Simulation summary

## TaNbO5 (space group No. 6), Hf-for-Ta substitution, substitution level 1/4
PW91 results
remark: doubtful
total magnetic moment per cell: 0.020 μ_B
largest local magnetic moment (spin contribution): 0.003 μ_B

## ordered Zn0.75Cd0.25O (space group No. 221)
SevenNet-l3i5 (machine-learned potential) results
Debye temperature (elastic): 418.8 K